2H-WTe2 ((0001)-plane biaxial strain: -3%) was studied in PBE+rVV10L, where its mean atomic volume equals 24.4 Å³/atom.